compound; symmetry; method; result; expt.
BeHgSe₂; I-42d; r2SCAN+rVV10; calculated minimum direct energy gap 1.38 eV; -
GeSi₃; P-3m1; HSE06; "calculated minimum direct energy gap 0.97 eV; bandgap calculated with spin–orbit coupling (SOC) 0.31 eV"; -
AgAuGaInO₄; P2₁/m; HSE06; "calculated minimum direct energy gap 1.62 eV; bandgap calculated with spin–orbit coupling (SOC) 1.27 eV; mass density 8.58 g/cm3; formation energy with respect to competing phases 50 meV atom⁻¹"; -
F₆SnSr; P4₂/m; HSE06; calculated minimum direct energy gap 7.43 eV; -
As₄Ca₄Sn; P-42₁c; HSE06; "calculated minimum direct energy gap 1.34 eV; bandgap calculated with spin–orbit coupling (SOC) 1.25 eV"; -
Ge₄Se₃Te; P6₃mc; HSE06; "calculated minimum direct energy gap 0.28 eV; bandgap calculated with spin–orbit coupling (SOC) 0.23 eV"; -
Ga₂Os; Fddd; HSE06; "calculated minimum direct energy gap 1.58 eV; bandgap calculated with spin–orbit coupling (SOC) 1.20 eV; mass density 12.94 g/cm3; formation energy with respect to competing phases 55 meV atom⁻¹"; -
As₃Fe₃O₁₁; P1; r2SCAN+U; calculated minimum direct energy gap 2.18 eV; -
Bi5Mo2O11Cl5; P-1; HSE06; "calculated minimum direct energy gap 3.04 eV; bandgap calculated with spin–orbit coupling (SOC) 2.69 eV"; -
CuO₂Rb; Cmcm; HSE06; calculated minimum direct energy gap 3.42 eV; -
Ba₃BrCa₄ClH₁₂; P-6; HSE06; "calculated minimum direct energy gap 4.40 eV; bandgap calculated with spin–orbit coupling (SOC) 3.80 eV"; -
F₇Nb₃; Cmce; HSE06; "calculated minimum direct energy gap 1.87 eV; bandgap calculated with spin–orbit coupling (SOC) 1.84 eV"; -
chalcopyrite BCuTe₂; -; HSE06; "calculated minimum direct energy gap 1.89 eV; bandgap calculated with spin–orbit coupling (SOC) 1.59 eV"; -
Ag₁₁F₇₂IV₁₂; P2/m; HSE06; "calculated minimum direct energy gap 1.20 eV; bandgap calculated with spin–orbit coupling (SOC) 1.04 eV"; -
LiMoS₄V; Pmma; HSE06; "calculated minimum direct energy gap 1.63 eV; mass density 4.09 g/cm3; formation energy with respect to competing phases 95 meV atom⁻¹"; -
MoO₆Tl₂; Aea2; HSE06; calculated minimum direct energy gap 1.40 eV; -
LaPtSb; F-43m; HSE06; "calculated minimum direct energy gap 0.78 eV; bandgap calculated with spin–orbit coupling (SOC) 0.57 eV"; -
CuInS₄Ti; P4₁22; HSE06; calculated minimum direct energy gap 0.96 eV; -
BaFHgKSSe; Pmmn; HSE06; calculated minimum direct energy gap 1.75 eV; -
low clinoenstatite magnesium metasilicate; -; HSE06; calculated minimum direct energy gap 6.72 eV; MgSiO3 (enstatite, Pbca): band gap 8.8 eV (300 K, normal-incidence specular reflectance)
Ge₂HfO₇Sr; C2; HSE06; calculated minimum direct energy gap 5.72 eV; -
Al₅In₃Mg₄S₁₆; P-1; HSE06; "calculated minimum direct energy gap 3.22 eV; bandgap calculated with spin–orbit coupling (SOC) 3.22 eV"; -
AgI₄Lu; P2/c; HSE06; "calculated minimum direct energy gap 4.18 eV; mass density 4.89 g/cm3; formation energy with respect to competing phases 52 meV atom⁻¹"; -
GeK₂S₂Te; C2/m; HSE06; "calculated minimum direct energy gap 2.43 eV; bandgap calculated with spin–orbit coupling (SOC) 2.12 eV"; -
GeN₄SiW; R3m; r²SCAN; calculated minimum direct energy gap 2.56 eV; -
KScO2; R-3m; HSE06; calculated minimum direct energy gap 5.90 eV; -
Mg₂Se₈Ti₃; P2₁3; r²SCAN; calculated minimum direct energy gap 0.73 eV; -
O₁₃S₂Te₄; Pm; HSE06; calculated minimum direct energy gap 4.39 eV; -
CdMg₄Te₅; P6₃/mmc; HSE06+D3; "calculated minimum direct energy gap 1.81 eV; bandgap calculated with spin–orbit coupling (SOC) 0.81 eV; mass density 5.62 g/cm3; formation energy with respect to competing phases 29 meV atom⁻¹"; -
CaO₂Zn; R-3m; HSEsol; "calculated minimum direct energy gap 4.50 eV; mass density 3.66 g/cm3; formation energy with respect to competing phases 206 meV atom⁻¹"; -
In₂Te₄Ti; I-4; HSE06; calculated minimum direct energy gap 1.34 eV; -
Rb3YIrO6; R-3c; HSE06; calculated minimum direct energy gap 2.25 eV; -